Simulation summary

optB88-vdW//r2SCAN+rVV10 run on amorphous Ta2O5 with 4.7×10¹⁴ OH/cm², reaction O-H* + Hf(NMe2)4 → O-Hf(NMe2)3* + HNMe2 (Hf(NMe2)4 = tetrakis(dimethylamido)hafnium) at a full inhibitor layer of butanethiol (bound by BuSH + OH* → C4H9S* + H2O; 3.1 per nm²), less one molecule per cell,, A = 1.27 nm² per cell (remark: not checked against measurements; one patch of a glass that a learned potential made; other bonds change too; the slab has a lower form) finished: reaction energy (from the separated reactants to the adsorbed products) = -3.70 eV, reaction energy (from the separated reactants to the separated products) = -1.76 eV
LDA on r2SCAN+rVV10 geometries run on shorted metal-ferroelectric-metal structure of Pca2_1 Hf0.5Zr0.5O2(001) with W(110) as top and bottom electrodes, 8 cation planes, ordered cation sublattice, film's in-plane lattice imposed on bcc W, abrupt monodomain model, top interface with La on all outermost cation sites and a deficit of 1/2 O per such site, P (from cubic fluorite) pointing away from the bottom interface (remark: not checked against measurements) finished: shift of the top interface's electron barrier from the stoichiometric interface's = -0.31 eV
RPBE run on the Σ79 (11 1 6)[11-2] symmetric tilt grain boundary in bcc W (remark: the same calculation in r2SCAN missed its lab check) finished: grain boundary energy = 2.706 J/m²
HSE06 run on O vacancy near the interface of HfO2/SiO2 on Si(110), 1.6 Å into the amorphous SiO2 from interface 2, the first interface of SiO2 with HfO2, at a site bonded to 2 Si (remark: one site in one model; one charge is only metastable; not converged with the cell's size; this method missed its lab check) finished: transition level above valence band of Si (+2/0) = -0.93 eV, transition level below conduction band of Si (+2/0) = 2.05 eV, transition level above valence band of amorphous SiO2 (+2/0) = 2.73 eV, transition level below conduction band of amorphous SiO2 (+2/0) = 4.74 eV, transition level above valence band of amorphous HfO2 (+2/0) = 1.93 eV, transition level below conduction band of amorphous HfO2 (+2/0) = 3.63 eV
r2SCAN+rVV10 run on antipolar Pbca-ZrO2 with 3.12% of the host cations replaced by magnesium and 1.56% of the oxygen sites left vacant to compensate, epitaxially strained to the (001) plane of the polar phase at +1% biaxial strain, in its own lowest-energy orientation, single Zr31MgO63 SQS finished: effective coordination number of Mg = 5.8, mean bond length of Mg = 2.140 Å, effective coordination number of Zr = 6.7, mean bond length of Zr = 2.151 Å, effective coordination number of O = 3.4, mean bond length of O = 2.149 Å
one-shot HSE06 on r2SCAN+rVV10 orbitals and geometries run on slab model of the antipolar orthorhombic Pbca HfO2 (001) surface (free-standing, 6 cation layers), indexed with a = 10.0 Å, b = 5.2 Å, c = 5.0 Å, coverage of 5 H2O per 52 Å² on each surface (remark: not checked against measurements; some molecules are loosely bound and turn easily; sensitive to the arrangement of H; the k-mesh can miss a band edge) finished: electron affinity (from the bulk band edge, mean of both faces) = 0.92 eV
LC-ωPBE-D3(BJ)/SMD//B3LYP-D4 run on silicon–carbon bond scission by the OH⁻ ion in water for SiC or SiCO modeled as the cluster SiF3-CH(SiH3)2, extra explicit waters: 3, etchant: 1 M, mechanism: associative (remark: this method missed its lab check) finished: Gibbs energy of the reactant complex relative to the separated reactants (25 °C) = 34.5 kJ/mol, Gibbs energy of the first intermediate relative to the separated reactants (adduct, 25 °C) = -61.3 kJ/mol, Gibbs energy of the second transition state relative to the separated reactants (Si-C breaks, 25 °C) = 76.5 kJ/mol, Gibbs energy of the second intermediate relative to the separated reactants (with the bond broken and a new group on the center, 25 °C) = 57.3 kJ/mol, Gibbs energy of the product complex relative to the separated reactants (25 °C) = -137.5 kJ/mol
DD-PBE0 + transition-state theory with r2SCAN prefactors run on H interstitial in amorphous Ga-Zn-O (Ga:Zn = 1:2), 156-atom model no. 5 (remark: a learned potential made the glass; the activation energy is too high, to judge by measurements) finished: log10 of the defect's diffusivity in cm²/s (charge +1, at 100 °C) = -20.5, log10 of the defect's diffusivity in cm²/s (charge +1, at 200 °C) = -16.6, log10 of the defect's diffusivity in cm²/s (charge +1, at 300 °C) = -14.0, log10 of the defect's diffusivity in cm²/s (charge +1, at 400 °C) = -12.1
CCSD(T) with measured sublimation enthalpies run on the reaction Rh(C2H4)2Cp(g) + 9 O2(g) → Rh(s) + 9 CO2(g) + 13/2 H2(g) finished: reaction enthalpy at 298 K = -39.13 eV
B2GP-PLYP-D3(BJ)//ωB97X-D3(BJ) run on the gas-phase dissociative electron attachment e⁻ + Rh(Me-amd) → Rh + Me-amd⁻, Me-amd: N,N'-dimethylacetamidinato (remark: not checked against measurements; a ground state's spin is unsure; spin-contaminated; an atom's spin-orbit lowering may be too small) finished: thermochemical threshold energy at 0 K = 1.20 eV
r2SCAN+rVV10 run on T-phase (P4mm) KNbO3 (001) layer between two grounded Pd (001) contacts, 17 cation planes thick, ending in NbO2, fcc Pd strained to fit the film, abrupt single-domain model (remark: not checked against measurements; sensitive to the k-mesh; carriers spilled into the film in r2SCAN+rVV10, so barriers and fields reflect a pinned band edge, not the interface) finished: electric displacement field in the film's middle = 30.2 μC/cm²
LAK run on CuMg4Y (Cmmm), r²SCAN geometry, c < a < b setting finished: mean Fermi velocity = 5.46 ×10⁵ m/s
LDA run on tetragonal polymorph of ZrO2 (P42/nmc) with 12.5% of its cation sites taken by Y and 12.5% by Ta, zero stress, one Zr24Y4Ta4O64 special quasirandom structure (SQS) (remark: not checked against measurements) finished: mean optical permittivity = 5.48
rev-vdW-DF2//r2SCAN+rVV10 run on uncovered Co(0001) surface, reaction H2 → H* + H* (dissociative adsorption), A = 0.84 nm² per surface cell (remark: r2SCAN+rVV10 missed its lab check on barriers) finished: activation barrier (from the adsorbed state) = 0.06 eV, transition-state energy (relative to the separated reactants) = -0.21 eV, reverse barrier = 0.77 eV
PBEsol on HSE06 geometries run on diamond cubic Si (Fd-3m), B on Si's site next to Zn on Si's site, charge 0, spin 1/2, about Cs symmetry, nucleus: Si with 3 Si at 2.33 to 2.36 Å and 1 Zn at 2.34 Å, 4.02 Å from the atom with the most spin (remark: the ground state is unsure; probably depends on the cell's size; rough, as it's sensitive to the k-mesh; the isotropic part lacks core polarization) finished: isotropic ²⁹Si hyperfine coupling a = 6.76 MHz, axial ²⁹Si hyperfine coupling b (A∥ = a + 2b) = -1.45 MHz
rev-vdW-DF2 run on C6H6 adsorbed on Al-terminated γ-TiAl(110) (remark: this method missed its lab check) finished: adsorption energy (negative if bound) = -0.48 eV, formation energy (against CH4(g) and H2(g)) = 5.88 eV
r2SCAN+rVV10 run on ZrCp(NMe2)3 adsorbed on bare Ru(0001), not dissociated, surface concentration 0.99E14 cm-2 finished: shortest bond from adsorbate N to surface Ru = 2.19 Å, largest change in Zr-N bond length on adsorption = 0.137 Å, largest change in Zr-C bond length on adsorption = 0.126 Å, largest change in C-H bond length on adsorption = 0.026 Å
CCSD(T) with measured sublimation enthalpies run on reaction MoCp(CO)2(NO)(g) + 1/4 CH3CH(CH3)OH(g) → Mo(s) + 1/4 CH3C(CH3)O(g) + 11/8 CH2CHCCH(g) + 3/2 CO2(g) + 1/2 N2(g) finished: reaction enthalpy at 298 K = 0.45 eV
PBE0-D3(BJ) run on gas-phase reaction CH3NNH → CH3NN + H (remark: not checked against measurements) finished: reaction enthalpy at 298 K = 261.4 kJ/mol, reaction entropy at 298 K and 1 bar = 122 J/(mol K)
HSE06 run on SiO2 on (110) silicon, Si dangling bond (backed by three Si, a centre of the Pb family) near the interface, 0.9 Å into the Si from interface 1, total charge 0, reaction: Si• + NH3 → Si-NH2 + H (remark: one path at one site in one model; the released atom ends up bonded, not free; an end point may not be fully relaxed; more than one step, with one saddle converged; the path dips below its start; not checked against measurements) finished: forward barrier = 0.80 eV
RPBE run on Al2Ti (Cmmm), interstitial O, with the a axis shorter than b (remark: not checked against measurements) finished: formation energy relative to that of O's most stable site (extreme Al-rich limit, where a native defect costs no energy) = 0.00 eV, formation energy relative to that of O's most stable site (extreme Ti-rich limit, where a native defect costs no energy) = 0.00 eV, formation energy relative to that of O's most stable site (chemical potentials midway between their two extremes) = 0.00 eV
DD-PBE0 on r2SCAN+rVV10 geometries run on anatase TiO2:Gd (2 Gd replacing Ti, 1 O vacancy, 16-formula-unit cell), most stable configuration found, fully relaxed cell, P1 symmetry (remark: not checked against measurements; the anatase cell is probably only metastable; 4f levels left out) finished: calculated band gap = 3.75 eV
r²SCAN run on α-quartz SiO2, Cu substitutional on Si, minimum-energy configuration at every charge state (remark: the supercell may bias an open shell's anisotropy; not checked against measurements) finished: slope of the formation energy with tensile biaxial strain in the (001) plane (charge 0) = -10 meV/%, slope of the formation energy with tensile strain under uniaxial stress along [100] (charge 0, minimum over orientations) = -5 meV/%, slope of the formation energy with tensile strain under uniaxial stress along [100] (charge 0, maximum over orientations) = -3 meV/%
r2SCAN-D4//ωB97X-D3(BJ) run on dissociative ionization of gaseous IrH2Cl2 into IrHCl2 + H⁺ + 2 e⁻ by electron impact (remark: not checked against measurements) finished: thermochemical threshold energy at 0 K = 16.34 eV
r2SCAN+rVV10 run on polar orthorhombic (Pca21) ZrO2 with Ba on 3.12% of the cation sites and compensating vacancies on 1.56% of the O sites, (001) film at +1% biaxial strain, one quasi-random Zr31BaO63 cell (remark: not checked against measurements) finished: lattice constant a = 5.344 Å, lattice constant b = 5.113 Å, lattice constant c = 5.079 Å
PBEsol on r2SCAN+rVV10 geometries run on perovskite SrTiO3 with 1 Ti replaced by Zr in a supercell of 4 formula units, coherently strained (001) film, biaxial ε_∥ = -1%, P1 symmetry, referred to pseudocubic axes with b ≥ a (remark: this method missed its lab check; for one orientation of the dopants) finished: optical permittivity along a = 5.74, optical permittivity along b = 5.74, optical permittivity along c = 5.50
harmonic transition-state theory on optB88-vdW//rev-vdW-DF2 run on formation of adsorbed cyclopentadiene and H* from cyclo[CH2CH2CHCHCH]* on Ni(111) (remark: the same calculation in rev-vdW-DF2 missed its lab check on barriers) finished: log10 of the forward rate constant in s⁻¹ (200 °C) = 9.3, log10 of the forward rate constant in s⁻¹ (300 °C) = 9.9, log10 of the forward rate constant in s⁻¹ (400 °C) = 10.4, log10 of the backward rate constant in s⁻¹ (300 °C, per site at unit coverages) = 7.2
LAK on r2SCAN geometries run on amorphous In-Zn-O with In:Zn = 1:1, O atom (bonded to 3 In and 1 Zn; 3.85 Å from the defect) at interstitial H (charge +1; as a hydroxyl; nearest metals In at 2.6 Å, Zn at 2.6 Å, In at 2.7 Å, In at 2.9 Å and In at 3.0 Å) (remark: such values missed their lab check; a learned potential made the glass; includes a lasting rearrangement of the glass) finished: quadrupole coupling C_Q of ¹⁷O = -1.92 MHz
ωB97M-V//ωB97X-D3(BJ) run on the gas-phase dissociative ionization e⁻ + AuMe(NH3) → AuMe⁺ + NH3 + 2 e⁻ (remark: not checked against measurements) finished: thermochemical threshold energy at 0 K = 10.46 eV
r2SCAN+rVV10 run on Si dangling bond (three C back bonds) near the interface of SiO2 with the polar faces of 4H-SiC, 0.8 Å into the 4H-SiC from interface 1, the Si face, (0001), of 4H-SiC against SiO2, total charge 0, reaction: Si-H + NH3 → Si-NH2 + H2 (remark: one path at one site in one model; the bonds that change differ from those named; a higher saddle may be missing; not checked against measurements) finished: energy of the transition state relative to the neutral passivated site alone and NH3 in the gas = 1.80 eV
ωB97M-V//ωB97X-D3(BJ) run on gaseous FeOF, name: fluorooxoiron (remark: a ground state's spin is unsure; spin-contaminated) finished: change in the cation's energy on relaxing from the neutral's geometry = -0.33 eV
r²SCAN run on Σ43 (335)[1-10] symmetric tilt grain boundary in rock-salt TiC finished: shortest C-C distance = 1.42 Å, shortest C-Ti distance = 2.01 Å, shortest Ti-Ti distance = 2.75 Å